Simulation summary

Task: estimate the PBE+D3(BJ) result for silicon disulfide (P63/mmc).
Answer: electronic DOS in a window of about ±0.2 eV centered on the Fermi energy 0.136 states/eV per atom and energy relative to the Ibam phase 479.9 meV atom⁻¹

Q: What does PET-OMat-S (machine-learned potential) give for Ga2AlAsSb2 (Imm2)?
A: The modulus of rigidity (Hill average) is 31.35 GPa, the Hill Young's modulus EH is 77.73 GPa, the polycrystalline Poisson's ratio ν (Hill average) is 0.240, the Vickers hardness HV from an empirical formula is 4.734 GPa, the polycrystalline longitudinal elastic wave velocity vl is 4.353 km/s and the shear sound speed (polycrystalline) is 2.547 km/s.

Task: estimate the PBE+D3(BJ) result for InGa7S8 (P3m1).
Answer: effective mass of electrons 0.19 m₀

Q: What does DFT-LDA give for CoCu4 (R-3m)?
A: The net spin moment is 0.3 Bohr magnetons per atom.

Q: What does DFT (PBE) give for Na6PBi (P-6m2)?
A: The bulk modulus B0 is 21 GPa.

Q: What does DFT-LDA give for Sn2SSe3 (P-6m2) (remark: doubtful: it relaxed to a cell whose proportions differ from the given one's by over 8%)?
A: The formation energy from the elements is -0.2 eV per atom.

Task: estimate the LAK result for SiSn (P63mc) (remark: doubtful: it includes the strain energy of another functional's geometry).
Answer: formation energy from the elements 0.2 eV per atom

Task: estimate the DFT (PBEsol) result for Sn2N2S (P63/mmc).
Answer: atomic volume 15 Å^3/atom

Task: estimate the DFT (PBE) result for Mg6CoNi2 (P2) (+1% biaxial strain in the (001) plane).
Answer: electronic DOS in a window of about ±0.4 eV centered on the Fermi energy 0.650 states/eV per atom, spin polarization P close to the Fermi level -27.46 % and maximum local spin moment 0.992 Bohr magnetons

Q: What does DFT (PBE) give for HfTiGeSi3 (C2)?
A: The atomic volume is 16 Å^3/atom.

Q: What does DFT-LDA give for FeNiO2 (C2/m) (+1% uniaxial strain along [010]) (remark: doubtful: the average over energy may be far from the value at the Fermi level itself, and can even change the other way)?
A: The electronic DOS in a window of about ±0.4 eV centered on the Fermi energy is 0.815 states/eV per atom.

Task: estimate the EAM (force field) result for FePt2Ni (P4/mmm) (+1.2% uniaxial strain along [001]).
Answer: E(ε) − E(0) 0.306 meV atom⁻¹ and applied uniaxial stress (σ > 0 for tension) 0.671 GPa